amorphous HfO2 with an OH density of 6.7 nm⁻², functionalized through Ru(chd)(CO)3 → Ru(chd)(CO)2* + CO, chd = cyclohexadiene, reaction Ru(chd)(CO)2* + H2 → Ru(chd)(CO)2(H2) (which leaves the surface), A = 1.19 nm², P = 10 Pa by transition-state theory on optB88-vdW//r2SCAN+rVV10 (remark: not checked against measurements; one patch of a glass that a learned potential made) => Arrhenius activation energy of the reaction from the adsorbed state (250 °C) 0.49 eV, log10 of the rate constant of the reaction from the adsorbed state in s⁻¹ (250 °C) 7.5, log10 of the reverse rate constant in s⁻¹ (250 °C) 10.0, Arrhenius activation energy of desorption of the gaseous product (250 °C) 0.90 eV, log10 of the rate constant of desorption of the gaseous product in s⁻¹ (250 °C) 9.0, log10 of the reaction probability per collision (250 °C) -6.4
hydroxylated monoclinic ZrO2(-111), with 4.5 bridging OH per nm², carrying the product of Ru(dmbd)(CO)3 → Ru(dmbd)(CO)2* + CO, reaction Ru(dmbd)(CO)2* + H2 → Ru(dmbd)(CO)2(H2) (which leaves the surface), A = 1.33 nm², P = 10 Pa by transition-state theory on ωB97M-V//r2SCAN+rVV10 (remark: not checked against measurements) => Arrhenius activation energy of the reaction from the adsorbed state (250 °C) 0.76 eV, log10 of the rate constant of the reaction from the adsorbed state in s⁻¹ (250 °C) 6.4, log10 of the reverse rate constant in s⁻¹ (250 °C) 8.8, Arrhenius activation energy of desorption of the gaseous product (250 °C) 0.58 eV, log10 of the rate constant of desorption of the gaseous product in s⁻¹ (250 °C) 12.1, log10 of the reaction probability per collision (250 °C) -6.4
bare W(110), reaction Hf(NO3)4 → HfN4O12* (with its ring open) at a full inhibitor layer of acetic acid (bound by AcOH → C2H3O2* + ½ H2; 7.4 per nm²), 1.48 nm² cell, gas at 10 Pa by transition-state theory on optB88-vdW//r2SCAN+rVV10 (remark: not checked against measurements; from a constrained structure, not a true saddle; its electronic state is in doubt; other bonds change too; the adsorbed precursor is ionized, so this holds only at about one per cell; the inhibitors move aside, over an unknown barrier; the top may be a constrained point on the way into the layer; with estimated vibrations) => Arrhenius activation energy of the reaction from the adsorbed state (250 °C) 1.66 eV, log10 of the rate constant of the reaction from the adsorbed state in s⁻¹ (250 °C) -4.8
bare Cu(111), reaction [C2H4S2]H* + HfCl4 → [C2H4S2]HfCl3* + HCl at a full inhibitor layer of 1,2-ethanedithiol (bound by ethanedithiol → C2H5S2* + ½ H2; 6.1 per nm²), 1.48 nm² cell, gas at 10 Pa by transition-state theory on r2SCAN+rVV10 (remark: not checked against measurements; an unconfirmed saddle; with estimated vibrations) => Arrhenius activation energy of the reaction from the adsorbed state (250 °C) 0.87 eV, log10 of the prefactor of the reaction from the adsorbed state in s⁻¹ (250 °C) 13.1, log10 of the rate constant of the reaction from the adsorbed state in s⁻¹ (250 °C) 4.7, log10 of the reverse rate constant in s⁻¹ (250 °C) 10.6, log10 of the reaction probability per collision (250 °C) -5.8
clean Ru(0001) surface, reaction [C5H6O2]H* + TiCl4 → [C5H6O2]TiCl3* + HCl at a full inhibitor layer of acetylacetone (enol) (bound by Hacac → C5H7O2* + ½ H2; 2.5 per nm²), A = 1.57 nm², P = 10 Pa by transition-state theory on r2SCAN+rVV10 (remark: not checked against measurements; from a constrained structure, not a true saddle; the top may be a constrained point on the way into the layer; with estimated vibrations) => Arrhenius activation energy of the reaction from the adsorbed state (250 °C) 0.26 eV, log10 of the prefactor of the reaction from the adsorbed state in s⁻¹ (250 °C) 12.1, log10 of the rate constant of the reaction from the adsorbed state in s⁻¹ (250 °C) 9.7
wurtzite CoO(0001) with 5.7 bridging OH per nm² (a model of cobalt's native oxide), reaction Ru(acac)2(CO)2 → RuC12H14O6* (in which the surface's O-H bond parts; Ru(acac)2(CO)2 = bis(acetylacetonato)dicarbonylruthenium), 1.40 nm² cell, gas at 10 Pa by transition-state theory on optB88-vdW//r2SCAN+rVV10 (remark: r2SCAN+rVV10 missed its lab check on sticking probabilities; a lower, reacted state exists; this method nearly closes the oxide's gap) => Arrhenius activation energy of the reaction from the adsorbed state (250 °C) 0.82 eV, log10 of the rate constant of the reaction from the adsorbed state in s⁻¹ (250 °C) 4.0, log10 of the reverse rate constant in s⁻¹ (250 °C) 1.9, log10 of the forward rate per site in s⁻¹, ignoring the reverse reaction (250 °C) -1.0
amorphous MoO3 with 4.1 OH per nm² (a model of molybdenum's native oxide), carrying the product of O-H* + Ru(EtCp)2 → O-Ru(EtCp)* + EtCpH, reaction Ru(EtCp)* + H2 → RuH(EtCp)* + H* (with that H on an atom that held the fragment), A = 1.46 nm², P = 10 Pa by transition-state theory on r2SCAN+rVV10 (remark: not checked against measurements; from a constrained structure, not a true saddle; one patch of a glass that a learned potential made; the reference surface relaxed to a lower form; with estimated vibrations) => Arrhenius activation energy of the reaction from the adsorbed state (250 °C) 0.80 eV, log10 of the prefactor of the reaction from the adsorbed state in s⁻¹ (250 °C) 11.0, log10 of the rate constant of the reaction from the adsorbed state in s⁻¹ (250 °C) 3.3, log10 of the reverse rate constant in s⁻¹ (250 °C) 4.9, log10 of the forward rate per site in s⁻¹, ignoring the reverse reaction (250 °C) -4.1
a-Si3N4 with 4.3 NH2/nm² and 4.3 NH/nm², reaction N-H* + HfCl4 → N-HfCl3* + HCl at a full inhibitor layer of phenol (bound by phenol → C6H5O* + H*; 1.7 per nm²), less one molecule per cell,, A = 1.16 nm², P = 10 Pa by transition-state theory on HSE06-D3(BJ)//r2SCAN+rVV10 (remark: not checked against measurements; its edge-sharing tetrahedra may be unusually reactive; one patch of a glass that a learned potential made; the slab has a lower form; with estimated vibrations) => Arrhenius activation energy of the reaction from the adsorbed state (250 °C) 0.32 eV, log10 of the rate constant of the reaction from the adsorbed state in s⁻¹ (250 °C) 10.1, log10 of the reaction probability per collision (250 °C) 0.0
clean TiN(100), reaction RuCpEt(CO)2 → Ru(C5H5)(CO)2* + Et* (RuCpEt(CO)2 = dicarbonyl(cyclopentadienyl)(ethyl)ruthenium) at a full inhibitor layer of aniline (bound by aniline → C6H6N* + ½ H2; 4.5 per nm²), less one molecule per cell,, A = 1.78 nm², P = 10 Pa by transition-state theory on optB88-vdW//r2SCAN+rVV10 (remark: not checked against measurements; with estimated vibrations) => Arrhenius activation energy of the reaction from the adsorbed state (250 °C) 1.44 eV, log10 of the rate constant of the reaction from the adsorbed state in s⁻¹ (250 °C) 1.0, log10 of the reverse rate constant in s⁻¹ (250 °C) 10.8, log10 of the forward rate per site in s⁻¹, ignoring the reverse reaction (250 °C) -3.9
Cu2O(100) slab with 5.6 bridge-bonded OH per nm² (native Cu oxide model), reaction butanal → butanal* (bound by its C and its O, with one of the surface's OH pulled off it and onto the C), A = 1.43 nm², P = 10 Pa by transition-state theory on r2SCAN+rVV10 (remark: this method missed its lab check on sticking probabilities) => Arrhenius activation energy of the reaction from the adsorbed state (250 °C) 0.77 eV, log10 of the prefactor of the reaction from the adsorbed state in s⁻¹ (250 °C) 11.7, log10 of the rate constant of the reaction from the adsorbed state in s⁻¹ (250 °C) 4.4, log10 of the reverse rate constant in s⁻¹ (250 °C) 4.5, log10 of the forward rate per site in s⁻¹, ignoring the reverse reaction (250 °C) -1.9
bare Mo(110), reaction MoF6 → MoF4* + F* + F* at a full inhibitor layer of aniline (bound by aniline → C6H6N* + ½ H2; 2.6 per nm²), 1.54 nm² cell, gas at 10 Pa by transition-state theory on optB88-vdW//r2SCAN+rVV10 (remark: not checked against measurements; each molecule is taken to wait as the bound ion; the adsorbed precursor is ionized, so this holds only at about one per cell; the inhibitors move aside, over an unknown barrier; with estimated vibrations) => Arrhenius activation energy of the reaction from the adsorbed state (400 °C) 0.99 eV, log10 of the rate constant of the reaction from the adsorbed state in s⁻¹ (400 °C) 4.9, log10 of the forward rate per site in s⁻¹, ignoring the reverse reaction (400 °C) 4.1
amorphous SiO2 with 4.1 OH/nm², reaction O-H* + ZrCp(NMe2)3 → O-Zr(C5H5)(NMe2)2* + HNMe2 (ZrCp(NMe2)3 = (cyclopentadienyl)tris(dimethylamido)zirconium) at a full inhibitor layer of (dimethylamino)trimethylsilane (bound by SiMe3(NMe2) + H* → SiC3H9* + C2H7N; 2.8 per nm²), less one molecule per cell,, A = 1.45 nm², P = 10 Pa by transition-state theory on ωB97M-V//r2SCAN+rVV10 (remark: not checked against measurements; an unconfirmed saddle; one patch of a glass that a learned potential made; the slab has a lower form; with estimated vibrations) => Arrhenius activation energy of the reaction from the adsorbed state (250 °C) 0.09 eV, log10 of the rate constant of the reaction from the adsorbed state in s⁻¹ (250 °C) 10.8, log10 of the reverse rate constant in s⁻¹ (250 °C) 8.2, log10 of the reaction probability per collision (250 °C) -1.3